Simulation summary

r2SCAN meta-GGA gives W2Ta3 (I4/mmm, no. 139) a cell volume per atom of 17.1 Å^3/atom.

r2SCAN meta-GGA predicts that GdAl3Ge (P3m1) has a cell volume per atom of 21.8 Å^3/atom.

r2SCAN meta-GGA gives GaLiSi2O6 (Cc, no. 9) a static dielectric constant κ of 3.6.

r²SCAN+rVV10 predicts that technetium tetrachloride (TcCl4) (Pbca, no. 61) has a formation enthalpy of -1.04 eV/atom.

HSE06 hybrid DFT gives TaCs3Te4 (R3c, no. 161) a theoretical E_gap of 2.30 eV.

r2SCAN meta-GGA predicts that Th3Pb7Si6O25 (P1, no. 1) has a cell volume per atom of 14.8 Å^3/atom.

GW (G₀W₀@r²SCAN) predicts that lithium beryllium phosphate (LiBePO4) (R3, no. 146) (start: r²SCAN) has a theoretical E_gap of 10.02 eV.

r2SCAN meta-GGA predicts that magnesium boron nitride (Mg3BN3) (P6_3/m, no. 176) has a bulk modulus (K) of 142 GPa, a G of 96 GPa and an E-modulus of 235 GPa.

r2SCAN meta-GGA predicts that Be8Cu4Pd3 (I4/mmm, no. 139) has a K0 of 162 GPa.

r²SCAN+U predicts that CsFeCrF6 (Imma) has a theoretical E_gap of 1.85 eV.

DFT (PBE) predicts that Ti4NiN3 (P6_3/mmc, no. 194) has a density ρ of 5.62 g cm⁻³, a decomposition energy (negative if stable) of 59 meV/atom, an E_coh per atom of 6.57 eV/atom and a DOS at EF of 0.74 per eV per atom.

r2SCAN meta-GGA gives AuAgEu2Sb2 (P-6m2, no. 187) a maximum local magnetic moment of 6.91 μB, a μ_0M_s of 1.01 T, a magnitude of the spin polarisation of the Fermi-level density of states of 90 % and a min(E_non-FM) − EFM of 3 meV per magnetic atom.

r²SCAN+U ΔSCF, scaled to measurement gives Lu2Ca2O5 (R-3m, no. 166) an E_abs(Eu²⁺, lowest 4f→5d) of 2.08 eV and a Eu²⁺ 5d–4f emission energy of 1.54 eV.

r2SCAN meta-GGA predicts that ZrOs2Si2 (Pbcm) has a cell volume per atom of 14.9 Å^3/atom.

r2SCAN meta-GGA predicts that platinum manganese (MnPt) (Pm-3m, no. 221) has a magnetic moment of 0.28 Bohr magnetons per atom.

BEEF-vdW gives Al2IrRh (Fm-3m, no. 225) (compare: elements) a formation energy calculated with the BEEF-vdW functional of -1.020 eV/atom and a formation energy uncertainty from the BEEF-vdW ensemble of 0.077 eV/atom.

DFT (PBE) gives Rh2YSi2 (Fmmm, no. 69) (without spin polarization) a formation enthalpy of -0.92 eV/atom.

r2SCAN meta-GGA gives Rh2TbGe2 (I4/mmm, no. 139) a density ρ of 9.72 g cm⁻³, a decomposition energy (negative if stable) of -43 meV/atom and a DOS at EF of 0.49 per eV per atom.

r2SCAN meta-GGA gives bismuth orthoborate (BiBO3) (Pna2_1, no. 33) a high-frequency dielectric constant ε∞ (r2SCAN) of 4.40.

r2SCAN meta-GGA predicts that VMnCoB2 (Imm2) has a cell volume per atom of 9.1 Å^3/atom.

DFT (PBE) predicts that Cr2Tl3Rb3Se6 (P-62m, no. 189) has a maximum local magnetic moment of 2.70 μB, a μ_0M_s of 0.00 T and a min(E_non-FM) − EFM of -75 meV per magnetic atom.

r2SCAN meta-GGA gives AgCsCl3 (I4/mcm, no. 140) a formation enthalpy of -1.34 eV/atom.

r2SCAN meta-GGA predicts that OsTc2C (P3m1, no. 156) has a density ρ of 13.82 g cm⁻³, a decomposition energy (negative if stable) of 18 meV/atom, an E_coh per atom of 7.13 eV/atom and a DOS at EF of 0.39 per eV per atom.

r²SCAN+U predicts that brannerite-type zinc metavanadate (C2/m, no. 12) has a magnetic moment of 0.00 Bohr magnetons per atom.